First-principles data

Within r²SCAN, interstitial C at the Lomer edge dislocation in Si (Fd-3m) (Burgers vector 1/2⟨110⟩, line along ⟨110⟩, glide plane (001), core structure: 5/7 ring, one defect per 15.4 Å of line) (remark: the crystal between the cell's cores is strongly sheared) is found to have a nearest-neighbor distance of C at the dislocation core, charge state 0 of 1.76 Å, a Löwdin charge on C at the dislocation core in charge state 0 of -0.99 e, a distance from the dislocation core center to the most stable site, q = 0 of 6.3 Å and an excess Voronoi volume of its most stable site in the clean dislocation core, for charge state 0 of -1.1 %. Within GGA-PBEsol, interstitial C at the 1/2⟨111⟩ screw dislocation in W (Im-3m) (Burgers vector 1/2⟨111⟩, line along ⟨111⟩, one defect per 8.2 Å of line) is found to have a bulk value of the shortest C bond length of 1.94 Å and a Löwdin charge of C in the bulk of -0.68 e. C substituting for Ga at the As core of a 30° Shockley partial in GaAs (F$\bar{4}$3m, no. 216) (Burgers vector 1/6⟨112⟩, line along ⟨110⟩, glide plane (111), core structure: glide set, with its core atoms paired along the line, one defect per 16.0 Å of line) was studied in r²SCAN, where its nearest-neighbor distance of C at the dislocation core, charge state 0 equals 1.96 Å, its Löwdin charge on C at the dislocation core in charge state 0 equals -0.51 e, its local magnetic moment of C at the dislocation core, charge state 0 (Hirshfeld partitioning) equals 0.49 μ_B, its distance from the dislocation core center to the most stable site, q = 0 equals 3.3 Å and its excess Voronoi volume of its most stable site in the clean dislocation core, for charge state 0 equals 0.1 %.